Compound	Space group	Case	Method	Remark	Result
InGaZnO4	-	recoiling O atom, layered, Ga/Zn-ordered structure, axes b < a < c, bonded to 2 Ga and 2 Zn, 182-atom cell at 0 K, kicked about 3° off [010], 33° from pointing at a bonded neighbour, on a line that passes 0.2 Å from the O atom 3.3 Å ahead	r²SCAN molecular dynamics	this method missed its lab check in oxides; may be off, as a trajectory didn't conserve energy well; may depend on the k-points and the cell's size; from the kinematics of one head-on collision with a free atom	E_min of Xe ions to transfer E_d (any surviving defect) 42.3 eV; minimum incident electron energy to transfer the threshold displacement energy (any surviving defect) 108 keV
the gas-phase ligand exchange SiHCl3 + BBr3 → SiBrCl3 + BHBr2	-	-	transition-state theory with Eckart tunneling on ωB97M-V//ωB97X-D3(BJ)	not checked against measurements	high-pressure-limit log₁₀(reaction efficiency per collision) at 100 °C -20.6; high-pressure-limit log₁₀(reaction efficiency per collision) at 200 °C -17.4; high-pressure-limit log₁₀(reaction efficiency per collision) at 300 °C -15.4; high-pressure-limit log₁₀(reaction efficiency per collision) at 400 °C -13.9
cyclo[CCCHCHCCHCHCH](ads) → CHCHCCCHCHCCH(ads) on Rh(100)	-	-	rev-vdW-DF2	this method missed its lab check	forward barrier E_a,fwd, referenced to the adsorbed reactant 0.87 eV
amorphous InGaZnO_x (In/Ga/Zn molar ratio 4/1/1)	-	In atom (bonded to 5 O at 2.06 to 2.47 Å), quenched sample no. 6, free of defects	DFT-r2SCAN	such values missed their lab check, which had only other elements; a learned potential made the glass	indium-115 quadrupolar coupling C_Q -186 MHz; asymmetry parameter of the nuclear quadrupole interaction 0.88
wurtzite GaN	P63mc	Mn on Ga's site next to P on N's site, charge +1, spin 3/2, about Cs symmetry, nucleus: N with 1 Mn at 1.89 Å and 3 Ga at 1.98 to 1.99 Å, 1.89 Å from the atom with the most spin	DD-PBE0 on HSE06 geometries	-	a_iso(¹⁴N) -3.71 MHz; axial part b of the ¹⁴N hyperfine interaction (A∥ = a_iso + 2b) -2.35 MHz; ¹⁴N quadrupole coupling constant e²qQ/h 1.03 MHz; Voronoi spin population of the atom -0.060 electrons
Si(NH2)2F-NHSiH3 cluster model of silicon nitride at the third transition state of Si–N cleavage by OH⁻(aq)	-	6 further explicit waters, etchant at 1 mol/L, associative path; at this point: Si-N breaks and H transfer	ωB97M-V/SMD//B3LYP-D4	-	Wiberg bond index of the Si–N bond to the leaving group 0.34; net atomic charge of the silicon centre from intrinsic atomic orbitals 1.80 e; IAO partial charge of the leaving nitrogen atom -0.95 e
galena (PbS)	Fm-3m	Hf on Pb's site	r²SCAN+rVV10	-	Bader charge of the Hf atom in charge state +2 2.25 e
wurtzite BeO	P63mc	interstitial C	DD-RSH-CAM	a lower state may be missing; the host's gap may be too wide; this method missed its lab check	(4+/2+) CTL above the VBM 3.38 eV; (4+/2+) CTL below the CBM 8.28 eV; (2+/+) CTL above the VBM 4.99 eV; (2+/+) CTL below the CBM 6.67 eV; (-/2-) CTL above the VBM 8.02 eV; (-/2-) CTL below the CBM 3.64 eV
amorphous InGaZnO_x (In/Ga/Zn molar ratio 2/3/1)	-	O atom (neighbours Ga at 1.90 Å (which has 3 O), Zn at 1.94 Å (4 O), In at 2.13 Å (5 O); 1.94 Å from the defect) at an O vacancy (charge 0; the missing O was bonded to 2 In, 1 Ga and 1 Zn; nearest metals Ga at 1.6 Å, In at 1.7 Å, Zn at 2.1 Å, In at 2.5 Å and In at 3.5 Å), 1 eV smearing, energy calibration from the experimental ZnO peak position	LAK with a full core hole on r²SCAN geometries	not checked against measurements; a learned potential made the glass	maximum cross-section σ_max of the 1st of 3 O K-edge absorption peaks 1.05 Mb; X-ray absorption cross-section σ at the 2nd of 3 O K-edge peaks 0.82 Mb; O K-edge XAS peak height (absolute cross section, 3rd of 3 peaks) 0.49 Mb
beta-Ga2O3	C2/m	Er on Ga's site, octahedral Ga site, neutral	r²SCAN + T-matrix	not checked against measurements	lowest resonance frequency in phonon scattering from the phase shifts, including broad resonances 2.0 THz
a-Ga-Zn-O (cation ratio Ga:Zn = 5:1)	-	O atom (bonded to 2 Ga and 1 Zn; 3.08 Å from the defect) at an O vacancy (charge +2; the missing O was bonded to 3 Ga and 1 Zn; nearest metals Ga at 1.9 Å, Ga at 2.3 Å, Zn at 2.5 Å, Ga at 2.8 Å and Ga at 3.0 Å)	DFT-r2SCAN	such values missed their lab check; a learned potential made the glass; includes a lasting rearrangement of the glass	¹⁷O quadrupolar coupling constant C_Q 4.83 MHz; asymmetry parameter of the nuclear quadrupole interaction 0.59
hexagonal Co	P63/mmc, No. 194	surface step with line direction [0001] on the (10-10) plane, vicinal surface: (3-1-20), unreconstructed, step height: one layer, terrace width: 6.1 Å, terrace termination: short d_12, edge termination: 2nd lowest PBEsol energy, min. CN: 5 (Co), site average: Co atoms with CN 9, r_cut = 2.92 Å	DFT-PBEsol	-	outward displacement from the bulk position normal to the vicinal surface 0.00 angstrom; mean bond strain with respect to the bulk crystal -0.9 %; occupied d-band center relative to the Fermi level -2.08 eV; site-resolved magnetic moment 1.69 Bohr magnetons
monoclinic (P21/c) ZrO2 with Tb on 12.5% of the cation sites and compensating vacancies on 3.12% of the O sites	-	stress-free, one quasi-random Zr28Tb4O62 cell	r²SCAN+rVV10	-	orientationally averaged static dielectric constant, clamped cell 19.5; smallest principal component of the clamped static dielectric tensor 16.7; intermediate principal clamped static permittivity ε^S 20.1; highest principal static relative permittivity at constant strain 21.7
the reaction Al(CH3CH(CH2)CH3)(CH3)* → Al(CH3)* + CH3CH(CH2)CH3* on Al-terminated D023-ZrAl3(110)	-	-	optB88-vdW//rev-vdW-DF2	this method puts whole depositions too far uphill	surface reaction energy ΔE, each adsorbate in its own cell -0.14 eV
an NbOI2-type monolayer of NbOCl2	-	at +4% strain along the halogen-bridged axis with the other axis held, relaxed from a polar start	DFT (LDA)	not checked against measurements	2D stress along the M–O chain axis (+ = tension) 0.26 N/m; 2D stress along the halide-bridging axis, tensile taken as positive 2.55 N/m
amorphous InGaZnO_x (In/Ga/Zn molar ratio 1/4/1)	-	O atom (bonded to 3 Ga; 3.38 Å from the defect) at interstitial H (charge -1; as H on metal; nearest metals Ga at 1.7 Å, Zn at 1.9 Å, Ga at 2.5 Å, Ga at 2.6 Å and Ga at 3.2 Å)	DFT-r2SCAN	such values missed their lab check; a learned potential made the glass; usually not the lowest form at this charge	¹⁷O quadrupolar coupling constant C_Q 5.39 MHz; asymmetry parameter of the nuclear quadrupole interaction 0.45
amorphous form of In2O3	-	O atom (bonded to 4 In; 2.70 Å from the defect) at an O vacancy holding two H (charge 0; as two H on metals; the missing O was bonded to 4 In; nearest metals In at 2.0 Å, In at 2.2 Å, In at 2.3 Å, In at 2.4 Å and In at 3.3 Å)	DFT-r2SCAN	not checked against measurements; a learned potential made the glass; with the core hole its sign may differ	initial-state O 1s core-level shift (CLS) from the mean O binding energy in the defect-free film 0.55 eV; initial-state oxygen 1s core-electron binding energy minus that of the same atom without the defect 0.19 eV
amorphous In-Ga-Zn oxide (In:Ga:Zn = 1:1:4)	-	O atom (bonded to 2 Ga and 1 Zn; 3.00 Å from the defect) at interstitial H (charge -1; as a hydroxyl; nearest metals Zn at 2.3 Å, Zn at 2.5 Å, Zn at 2.5 Å, Zn at 2.6 Å and Zn at 2.9 Å)	HSE06 on r²SCAN geometries	such values missed their lab check; a learned potential made the glass; metals trap two of the electrons, and in HSE06 such forms are almost never as stable as charge +1; includes a lasting rearrangement of the glass	¹⁷O quadrupolar coupling constant C_Q 5.06 MHz
amorphous InGaZnO_x (In/Ga/Zn molar ratio 3/2/1)	-	O atom (bonded to 3 In at 2.05 to 2.11 Å), quenched sample no. 4, free of defects	HSE06 on r²SCAN geometries	such values missed their lab check; a learned potential made the glass	¹⁷O quadrupolar coupling constant C_Q 2.25 MHz
Ta(110) surface, no adsorbates or surface termination groups	-	reaction SiCl4 → SiCl3* + Cl* (dissociative adsorption), in-plane supercell area 1.23 nm²	RPBE//r²SCAN+rVV10	not checked against measurements; other bonds change too	E_rxn (product vs. separated reactants) -4.92 eV
isolated slab with 6 metal-atom layers built from bulk P21/c Hf0.5Zr0.5O2 in the (-111) orientation	-	Hf and Zr in alternate planes, with 2 H2O taken up on each face, doped with 1 La for Hf and 1 interstitial H per 44 Å² cell, dopants in the middle layers	one-shot HSE06 on r²SCAN+rVV10 orbitals and geometries	not checked against measurements	E_sol vs. La2O3 (hexagonal, consumed), H2O (consumed) and HfO2 (monoclinic, released) 1.007 eV per La
transition state of the gas-phase protolysis Al(CH3CH(CH3)O)(CH3)2 + CH3SH → Al(CH3CH(CH3)O)(CH3S)(CH3) + CH4	-	on the singlet potential energy surface	ωB97X-D3(BJ)	-	H···C separation in the nascent bond 1.53 angstrom; BO_Mayer(H–C) of the forming bond 0.28
gaseous Mg(EtCp)(OH)	-	name: (ethylcyclopentadienyl)(hydroxo)magnesium	G0W0@ωB97X-D3(BJ)//ωB97X-D3(BJ)	not checked against measurements	ionisation energy of occupied level 2, counted from the highest, degenerate levels grouped 8.8 eV; ionisation energy of occupied level 3, counted from the highest, degenerate levels grouped 10.5 eV; ionisation energy of occupied level 4, counted from the highest, degenerate levels grouped 12.3 eV; ionisation energy of occupied level 5, counted from the highest, degenerate levels grouped 12.9 eV; ionisation energy of occupied level 6, counted from the highest, degenerate levels grouped 13.4 eV; ionisation energy of occupied level 7, counted from the highest, degenerate levels grouped 13.7 eV
wurtzite OZn	P63mc, No. 186	O-site S complexed with Zn-site Ag, 0 charge state, symmetry close to C3v	RPBE at r²SCAN's lattice	-	average distance between the defect S atom and 3 neighboring Zn atoms 2.244 angstrom